Simulation summary

PBEsol run on Sn2CuAu (No. 164), (10-10) face, 3.7 Å film finished: average nearest-neighbour interatomic distance = 2.611 Å, distance between the top and bottom atomic planes of the slab = 1.885 Å, shortest interatomic contact = 2.609 Å
PBEsol run on Bi3Sr2K5 (No. 139), (100) face, 5.7 Å film finished: average nearest-neighbour interatomic distance = 3.446 Å, distance between the top and bottom atomic planes of the slab = 8.791 Å, shortest interatomic contact = 3.311 Å
PBEsol run on TiPtSi (Pnma), (001) surface, 7.3 Å film finished: average nearest-neighbour interatomic distance = 2.469 Å, distance between the top and bottom atomic planes of the slab = 5.802 Å, shortest interatomic contact = 2.363 Å
PBEsol run on ordered Na0.5Li2.5P (No. 156), (11-20) face, 6.5 Å film finished: average nearest-neighbour interatomic distance = 2.502 Å, distance between the top and bottom atomic planes of the slab = 6.512 Å, shortest interatomic contact = 2.383 Å
PBEsol run on Co2W2CSe (No. 31), (100) face, 5.7 Å film finished: average nearest-neighbour interatomic distance = 2.037 Å, distance between the top and bottom atomic planes of the slab = 4.768 Å, shortest interatomic contact = 1.798 Å
PBEsol run on ramsdellite MnO2 (Pnma), (001) surface, 4.6 Å film (remark: not the ground state) finished: average nearest-neighbour interatomic distance = 1.821 Å, distance between the top and bottom atomic planes of the slab = 4.203 Å, shortest interatomic contact = 1.776 Å
PBEsol run on C14 Laves phase CaLi2 (P63/mmc), (10-10) surface, 10.6 Å film finished: average nearest-neighbour interatomic distance = 3.170 Å, distance between the top and bottom atomic planes of the slab = 8.773 Å, shortest interatomic contact = 2.997 Å
PBE run on Mo (molybdenum), (111) thin film, about 13 Å thick, with Nb for the outermost Mo finished: average nearest-neighbour interatomic distance = 2.642 Å, distance between the outermost atomic planes = 11.55 Å, first-neighbor distance from a substitutional site to the film's host atoms = 2.604 Å
PBEsol run on Ru5NbTi4 (No. 83), (101) face, 11.2 Å film finished: average nearest-neighbour interatomic distance = 2.537 Å, distance between the top and bottom atomic planes of the slab = 10.31 Å, shortest interatomic contact = 2.428 Å
PBE run on hcp lutecium, (0001) face, 16.4 Å film finished: average nearest-neighbour interatomic distance = 3.384 Å, distance between the top and bottom atomic planes of the slab = 13.62 Å, shortest interatomic contact = 3.371 Å
PBE run on beta-AlGaO3, (001) face, 11.2 Å film finished: average nearest-neighbour interatomic distance = 1.837 Å, distance between the top and bottom atomic planes of the slab = 9.931 Å, shortest interatomic contact = 1.780 Å
PBEsol run on Al3Cu (No. 12), (010) face, 5.6 Å film finished: average nearest-neighbour interatomic distance = 2.580 Å, distance between the top and bottom atomic planes of the slab = 4.267 Å, shortest interatomic contact = 2.516 Å
PBE run on GeC (germanium carbide) (No. 166), (11-20) face, 4.9 Å film finished: average nearest-neighbour interatomic distance = 1.709 Å, distance between the top and bottom atomic planes of the slab = 3.675 Å, shortest interatomic contact = 1.331 Å
PBE run on ordered WGe0.5Si1.5 (No. 38), (010) face, 4.6 Å film finished: average nearest-neighbour interatomic distance = 2.572 Å, distance between the top and bottom atomic planes of the slab = 3.219 Å, shortest interatomic contact = 2.536 Å
PBE run on B2 FeCo, (110) face, 12.1 Å film finished: average nearest-neighbour interatomic distance = 2.431 Å, distance between the top and bottom atomic planes of the slab = 10.11 Å, shortest interatomic contact = 2.365 Å
PBEsol run on half-Heusler PdScSb, (110) face, 8.9 Å film finished: average nearest-neighbour interatomic distance = 2.644 Å, distance between the top and bottom atomic planes of the slab = 6.943 Å, shortest interatomic contact = 2.553 Å
PBEsol run on Sr3GaN3 (P63/m), (0001) surface, 8.1 Å film finished: average nearest-neighbour interatomic distance = 2.189 Å, distance between the top and bottom atomic planes of the slab = 5.556 Å, shortest interatomic contact = 1.915 Å
PBEsol run on InNi2Sb (No. 31), (100) face, 3.8 Å film finished: average nearest-neighbour interatomic distance = 2.471 Å, distance between the top and bottom atomic planes of the slab = 3.173 Å, shortest interatomic contact = 2.440 Å
PBEsol run on VTa2C3 (No. 15), (010) face, 4.6 Å film finished: average nearest-neighbour interatomic distance = 2.082 Å, distance between the top and bottom atomic planes of the slab = 3.140 Å, shortest interatomic contact = 1.991 Å
PBE run on MoTiN (No. 119), (100) face, 6.4 Å film finished: average nearest-neighbour interatomic distance = 2.041 Å, distance between the top and bottom atomic planes of the slab = 4.647 Å, shortest interatomic contact = 1.982 Å
PBE run on MgHf (No. 187), (11-20) face, 6.1 Å film finished: average nearest-neighbour interatomic distance = 2.932 Å, distance between the top and bottom atomic planes of the slab = 4.697 Å, shortest interatomic contact = 2.834 Å
PBE run on CoCu2O3 (No. 59), (100) face, 5.7 Å film (remark: not the ground state) finished: average nearest-neighbour interatomic distance = 1.794 Å, distance between the top and bottom atomic planes of the slab = 4.723 Å, shortest interatomic contact = 1.712 Å
PBEsol run on HfAgRbTe3 (No. 11), (010) face, 6.3 Å film finished: average nearest-neighbour interatomic distance = 2.870 Å, distance between the top and bottom atomic planes of the slab = 5.659 Å, shortest interatomic contact = 2.666 Å
PBE run on ordered NiGe0.5Si0.5 (No. 25), (110) face, 4.6 Å film finished: average nearest-neighbour interatomic distance = 2.349 Å, distance between the top and bottom atomic planes of the slab = 2.663 Å, shortest interatomic contact = 2.312 Å
PBE+D3(BJ) run on Ni3TeP3Cl3 (No. 146), two-dimensional (2D) nanosheet, 1 layer finished: average nearest-neighbour interatomic distance = 2.248 Å, distance between the outermost atomic planes = 4.491 Å, unit-cell edge length a = 5.772 Å
PBE run on AuCsBr3 perovskite (No. 139), (100) face, 15.9 Å film finished: average nearest-neighbour interatomic distance = 2.765 Å, distance between the top and bottom atomic planes of the slab = 15.34 Å, shortest interatomic contact = 2.428 Å
PBEsol run on NiIrGeSi (No. 26), (010) face, 17.8 Å film finished: average nearest-neighbour interatomic distance = 2.344 Å, distance between the top and bottom atomic planes of the slab = 16.62 Å, shortest interatomic contact = 2.282 Å
r2SCAN run on CuSr2O4 (No. 139), (001) face, 6.1 Å film finished: average nearest-neighbour interatomic distance = 2.113 Å, distance between the top and bottom atomic planes of the slab = 3.850 Å, shortest interatomic contact = 1.925 Å
PBEsol run on PdFe2Ru (No. 123), (110) face, 4.2 Å film (remark: not the ground state) finished: average nearest-neighbour interatomic distance = 2.490 Å, distance between the top and bottom atomic planes of the slab = 2.338 Å, shortest interatomic contact = 2.449 Å
PBEsol run on Ru2Pt (Immm), (001) surface, 12.2 Å film finished: average nearest-neighbour interatomic distance = 2.617 Å, distance between the top and bottom atomic planes of the slab = 10.53 Å, shortest interatomic contact = 2.594 Å
PBE+D3(BJ) run on ZrSSe (No. 160), two-dimensional (2D) nanosheet, 1 layer finished: average nearest-neighbour interatomic distance = 2.620 Å, distance between the outermost atomic planes = 3.265 Å, unit-cell edge length a = 3.603 Å
PBEsol run on elemental bismuth-I, (0001) face, 15.5 Å film finished: average nearest-neighbour interatomic distance = 3.070 Å, distance between the top and bottom atomic planes of the slab = 13.40 Å, shortest interatomic contact = 3.069 Å